Simulation summary

## NbHfYO6 (P-1)
r2SCAN meta-GGA results
ΔH_f: -3.55 eV/atom